Simulation summary

4H-silicon carbide, carbon-nitrogen pair (C_Si–N_C), 4H polytype, charge 0, spin 1/2, on the hexagonal site of C and the quasi-cubic site of Si, about Cs symmetry, nucleus: Si with 4 C at 1.88 to 1.91 Å, 2.66 Å from the atom with the most spin / DD-PBE0 on HSE06 geometries / net spin on the atom (in its Voronoi cell) 0.039 electrons
monoclinic hafnia [No. 14], calcium-tungsten pair (Ca_Hf–W_Hf), charge +1, spin 1/2, about C1 symmetry, nucleus: W with 7 O at 1.81 to 2.30 Å, part of the defect, 3.76 Å from the atom with the most spin / DD-PBE0 on HSE06 geometries (remark: this charge is never the stable one) / net spin on the atom (in its Voronoi cell) -0.001 electrons